With DFT (r2SCAN), we obtain for the (100) surface of LaFe4P12 [Im-3] (ending in 4 P over 4 Fe) an E_vac − EF of 4.95 eV.